crystal, space group, case, theory, result
RhSrGeSi2, "I4mm, No. 107", "Ga_Si, site fraction 1/10", PBEsol, substitutional energy 0.24 eV
ZnPt2CaSi, "P4/nmm, No. 129", -, r2SCAN, a 4.130 Å; c lattice constant 10.45 Å